DFT results

orthorhombic La$_3$NbO$_7$ (Cmcm, no. 63) (+0.8% uniaxial strain along [010]) was studied in GGA-PBEsol, where its theoretical electronic band gap equals 2.90 eV. Experiment gives unstrained La3NbO7 (phase not stated) a band gap of 3.9 eV (powder).

Within TM, Ca2Pd3As (R-3m) (on the lattice of Ca2Ni3As) is found to have a theoretical electronic band gap of 0.00 eV.

Within HSE, KRbNaHoF6 (F-43m) is found to have a theoretical electronic band gap of 7.32 eV.

A freestanding sheet of CdSnSeTe (-1% biaxial strain in its plane) was studied in r²SCAN, where its theoretical electronic band gap equals 0.22 eV.